Calculated properties

PBEsol ΔSCF on HSE06 geometries predicts that a Si atom (bonded to 4 O at 1.61 to 1.63 Å; 1.4 Å into the amorphous SiO2 from the interface) in a stack of nitrided SiO₂ layer on (110)-oriented Si (remark: atoms' shifts narrowly missed their lab check; one small model of the interface; the frozen core made Si's shifts 12% too large in test molecules; includes this model's interface dipole) has a core-level Si 2p binding-energy shift (relative to the mean line inside the Si) of 3.44 eV, an initial-state part of the Si 2p shift (relative to the mean line inside the Si) of 1.64 eV and a final-state (screening) part of the Si 2p shift (relative to the mean line inside the Si) of 1.80 eV.